According to HSE06, an O vacancy with added Cl near the interface of amorphous HfO2 on amorphous InGa3Zn2O8 (0.7 Å into the amorphous InGa3Zn2O8 from interface 1) (remark: one site in one model; shallow levels aren't counted) has a stable charge state across the a-InGa3Zn2O8 band gap of 1 e.